Computed values

Rb2AcUS4 in P2/m; r²SCAN+rVV10; DOS effective mass md* of the conduction band: 0.42 m_0; effective density of states at the conduction band edge at 300 K: 6.9e+18 per cm³; splitting between the lowest CB and the next like-spin CB: 0.05 eV; E_CBM(opposite spin) − E_CBM: 0.25 eV; hole mass: 2.2 m_0; hole DOS mass mdh: 3.5 m_0
NaPbYBr6 in P-31c; r²SCAN+rVV10; DOS effective mass md* of the conduction band: 2.1 m_0; effective density of states at the conduction band edge at 300 K: 7.4e+19 per cm³; energy difference between the first and second conduction bands: 0.17 eV; hole mass: 0.78 m_0; hole DOS mass mdh: 0.72 m_0; 300 K effective density of valence-band states NV: 1.5e+19 per cm³
V2O3F in Cmcm; r²SCAN+U; DOS effective mass md* of the conduction band: 15 m_0; effective density of states at the conduction band edge at 300 K: 1.5e+21 per cm³; splitting between the lowest CB and the next like-spin CB: 0.00 eV; hole mass: 9.4 m_0; hole DOS mass mdh: 7.3 m_0; 300 K effective density of valence-band states NV: 5e+20 per cm³
LiCeBiS4 in Imma; r²SCAN+rVV10; DOS effective mass md* of the conduction band: 31 m_0; effective density of states at the conduction band edge at 300 K: 4.3e+21 per cm³; energy difference between the first and second conduction bands: 0.00 eV; hole mass: 1.3 m_0; hole DOS mass mdh: 2.6 m_0; 300 K effective density of valence-band states NV: 1e+20 per cm³
K6ZnS4 in P63mc; r²SCAN+rVV10; DOS effective mass md* of the conduction band: 0.42 m_0; effective density of states at the conduction band edge at 300 K: 6.9e+18 per cm³; energy difference between the first and second conduction bands: 1.29 eV; hole mass: 3.4 m_0; hole DOS mass mdh: 4.4 m_0; 300 K effective density of valence-band states NV: 2.3e+20 per cm³
PN4H8Cl in Pbcn; r²SCAN+rVV10; DOS effective mass md* of the conduction band: 0.48 m_0; effective density of states at the conduction band edge at 300 K: 8.4e+18 per cm³; energy difference between the first and second conduction bands: 0.51 eV; hole mass: 7.2 m_0; hole DOS mass mdh: 6.8 m_0; 300 K effective density of valence-band states NV: 4.4e+20 per cm³
Mg4Mo3O12 in Pnma; r²SCAN+U; DOS effective mass md* of the conduction band: 8.9 m_0; effective density of states at the conduction band edge at 300 K: 6.7e+20 per cm³; splitting between the lowest CB and the next like-spin CB: 0.00 eV; hole mass: 15 m_0; hole DOS mass mdh: 15 m_0; 300 K effective density of valence-band states NV: 1.5e+21 per cm³
SOF2 in P21/c; r²SCAN+rVV10; DOS effective mass md* of the conduction band: 13 m_0; effective density of states at the conduction band edge at 300 K: 1.2e+21 per cm³; energy difference between the first and second conduction bands: 0.00 eV; hole mass: 8.1 m_0; hole DOS mass mdh: 6.3 m_0; 300 K effective density of valence-band states NV: 4e+20 per cm³
Sr2La6Cu3IrO16 in C2/m; r²SCAN; DOS effective mass md* of the conduction band: 3.2 m_0; effective density of states at the conduction band edge at 300 K: 1.5e+20 per cm³; splitting between the lowest CB and the next like-spin CB: 0.33 eV; E_CBM(opposite spin) − E_CBM: 0.58 eV; hole mass: 13 m_0; hole DOS mass mdh: 7.4 m_0
Sn2TeAt2 in R-3m; r²SCAN+rVV10; DOS effective mass md* of the conduction band: 0.20 m_0; effective density of states at the conduction band edge at 300 K: 2.2e+18 per cm³; energy difference between the first and second conduction bands: 0.53 eV; hole mass: 0.22 m_0; hole DOS mass mdh: 0.21 m_0; 300 K effective density of valence-band states NV: 2.4e+18 per cm³
Cs3CuTeS9 in Cmce; r²SCAN+rVV10; DOS effective mass md* of the conduction band: 3.7 m_0; effective density of states at the conduction band edge at 300 K: 1.8e+20 per cm³; energy difference between the first and second conduction bands: 0.00 eV; hole mass: 5.0 m_0; hole DOS mass mdh: 6.4 m_0; 300 K effective density of valence-band states NV: 4.1e+20 per cm³
Fr2Pu2O7 in C2/m; r²SCAN; DOS effective mass md* of the conduction band: 9.8 m_0; effective density of states at the conduction band edge at 300 K: 7.7e+20 per cm³; splitting between the lowest CB and the next like-spin CB: 0.18 eV; E_CBM(opposite spin) − E_CBM: 0.60 eV; hole mass: 2.5 m_0; hole DOS mass mdh: 2.3 m_0
MgTeO4 in Pbcn; r²SCAN; DOS effective mass md* of the conduction band: 0.42 m_0; effective density of states at the conduction band edge at 300 K: 6.9e+18 per cm³; energy difference between the first and second conduction bands: 0.90 eV; hole mass: 5.4 m_0; hole DOS mass mdh: 7.5 m_0; 300 K effective density of valence-band states NV: 5.2e+20 per cm³
Na8OBr3Cl3 in R-3m; r²SCAN+rVV10; DOS effective mass md* of the conduction band: 0.47 m_0; effective density of states at the conduction band edge at 300 K: 8.1e+18 per cm³; energy difference between the first and second conduction bands: 1.56 eV; hole mass: 8.5 m_0; hole DOS mass mdh: 8.2 m_0; 300 K effective density of valence-band states NV: 5.9e+20 per cm³
K6I5Br in C2/m; r²SCAN+rVV10; DOS effective mass md* of the conduction band: 0.34 m_0; effective density of states at the conduction band edge at 300 K: 5.1e+18 per cm³; energy difference between the first and second conduction bands: 1.32 eV; hole mass: 2.7 m_0; hole DOS mass mdh: 4.3 m_0; 300 K effective density of valence-band states NV: 2.2e+20 per cm³
YWN3 in R3c; r²SCAN; DOS effective mass md* of the conduction band: 4.4 m_0; effective density of states at the conduction band edge at 300 K: 2.3e+20 per cm³; energy difference between the first and second conduction bands: 0.23 eV; hole mass: 1.5 m_0; hole DOS mass mdh: 4.9 m_0; 300 K effective density of valence-band states NV: 2.7e+20 per cm³
Pb3As2Te2S4 in R-3m; r²SCAN+rVV10; DOS effective mass md* of the conduction band: 0.19 m_0; effective density of states at the conduction band edge at 300 K: 2e+18 per cm³; energy difference between the first and second conduction bands: 0.43 eV; hole mass: 0.35 m_0; hole DOS mass mdh: 0.38 m_0; 300 K effective density of valence-band states NV: 5.9e+18 per cm³
SnAs4S7 in P21/m; r²SCAN+rVV10; DOS effective mass md* of the conduction band: 0.49 m_0; effective density of states at the conduction band edge at 300 K: 8.5e+18 per cm³; energy difference between the first and second conduction bands: 0.10 eV; hole mass: 0.33 m_0; hole DOS mass mdh: 0.34 m_0; 300 K effective density of valence-band states NV: 5e+18 per cm³
Ag2SnTe3 in Cmc21; r²SCAN+rVV10; DOS effective mass md* of the conduction band: 0.061 m_0; effective density of states at the conduction band edge at 300 K: 3.8e+17 per cm³; energy difference between the first and second conduction bands: 0.45 eV; hole mass: 0.89 m_0; hole DOS mass mdh: 1.2 m_0; 300 K effective density of valence-band states NV: 3.2e+19 per cm³
Na5SiP3 in P21/c; r²SCAN; DOS effective mass md* of the conduction band: 2.2 m_0; effective density of states at the conduction band edge at 300 K: 8e+19 per cm³; energy difference between the first and second conduction bands: 0.00 eV; hole mass: 2.2 m_0; hole DOS mass mdh: 4.7 m_0; 300 K effective density of valence-band states NV: 2.6e+20 per cm³
Ba2Sr3CaS6 in C2/m; r²SCAN+rVV10; DOS effective mass md* of the conduction band: 0.93 m_0; effective density of states at the conduction band edge at 300 K: 2.2e+19 per cm³; energy difference between the first and second conduction bands: 0.59 eV; hole mass: 0.96 m_0; hole DOS mass mdh: 2.1 m_0; 300 K effective density of valence-band states NV: 7.6e+19 per cm³
TlPuS2 in P63/mmc; r²SCAN+rVV10; DOS effective mass md* of the conduction band: 3.8 m_0; effective density of states at the conduction band edge at 300 K: 1.8e+20 per cm³; splitting between the lowest CB and the next like-spin CB: 0.02 eV; hole mass: 0.78 m_0; hole DOS mass mdh: 1.3 m_0; 300 K effective density of valence-band states NV: 3.6e+19 per cm³
Mg3(PO4)2 in P-1; r²SCAN; DOS effective mass md* of the conduction band: 0.48 m_0; effective density of states at the conduction band edge at 300 K: 8.3e+18 per cm³; energy difference between the first and second conduction bands: 1.98 eV; hole mass: 28 m_0; hole DOS mass mdh: 20 m_0; 300 K effective density of valence-band states NV: 2.2e+21 per cm³
Na4Ac3NpS8 in R-3m; r²SCAN+rVV10; DOS effective mass md* of the conduction band: 0.34 m_0; effective density of states at the conduction band edge at 300 K: 4.9e+18 per cm³; splitting between the lowest CB and the next like-spin CB: 0.14 eV; E_CBM(opposite spin) − E_CBM: 0.17 eV; hole mass: 4.3 m_0; hole DOS mass mdh: 7.1 m_0
Hg2SnF8 in C2/m; r²SCAN; DOS effective mass md* of the conduction band: 0.43 m_0; effective density of states at the conduction band edge at 300 K: 7e+18 per cm³; energy difference between the first and second conduction bands: 2.93 eV; hole mass: 3.2 m_0; hole DOS mass mdh: 17 m_0; 300 K effective density of valence-band states NV: 1.8e+21 per cm³
C9H13N3OSSn in P21; r²SCAN+rVV10; DOS effective mass md* of the conduction band: 8.7 m_0; effective density of states at the conduction band edge at 300 K: 6.4e+20 per cm³; energy difference between the first and second conduction bands: 0.00 eV; hole mass: 5.7 m_0; hole DOS mass mdh: 7.2 m_0; 300 K effective density of valence-band states NV: 4.9e+20 per cm³
Ba5Si2N6 in C2/c; r²SCAN; DOS effective mass md* of the conduction band: 0.59 m_0; effective density of states at the conduction band edge at 300 K: 1.1e+19 per cm³; energy difference between the first and second conduction bands: 0.31 eV; hole mass: 2.2 m_0; hole DOS mass mdh: 3.8 m_0; 300 K effective density of valence-band states NV: 1.9e+20 per cm³
CH8CuN2O5P2 in C2/c; r²SCAN+rVV10; DOS effective mass md* of the conduction band: 11 m_0; effective density of states at the conduction band edge at 300 K: 8.7e+20 per cm³; splitting between the lowest CB and the next like-spin CB: 0.00 eV; E_CBM(opposite spin) − E_CBM: 2.99 eV; hole mass: 3.7 m_0; hole DOS mass mdh: 4.3 m_0
RbAsSeO6 in P312; r²SCAN; DOS effective mass md* of the conduction band: 0.67 m_0; effective density of states at the conduction band edge at 300 K: 1.4e+19 per cm³; energy difference between the first and second conduction bands: 2.06 eV; hole mass: 10 m_0; hole DOS mass mdh: 27 m_0; 300 K effective density of valence-band states NV: 3.5e+21 per cm³
AuScO2 in R-3m; r²SCAN; DOS effective mass md* of the conduction band: 1.2 m_0; effective density of states at the conduction band edge at 300 K: 3.3e+19 per cm³; energy difference between the first and second conduction bands: 1.18 eV; hole mass: 0.49 m_0; hole DOS mass mdh: 2.3 m_0; 300 K effective density of valence-band states NV: 8.9e+19 per cm³
Cs2AgIrCl6 in Fm-3m; r²SCAN+rVV10; DOS effective mass md* of the conduction band: 0.85 m_0; effective density of states at the conduction band edge at 300 K: 2e+19 per cm³; energy difference between the first and second conduction bands: 1.98 eV; hole mass: 3.7 m_0; hole DOS mass mdh: 13 m_0; 300 K effective density of valence-band states NV: 1.2e+21 per cm³
MgGaAlTe4 in I-4; r²SCAN+rVV10; DOS effective mass md* of the conduction band: 0.48 m_0; effective density of states at the conduction band edge at 300 K: 8.4e+18 per cm³; energy difference between the first and second conduction bands: 0.72 eV; hole mass: 0.85 m_0; hole DOS mass mdh: 2.4 m_0; 300 K effective density of valence-band states NV: 9.5e+19 per cm³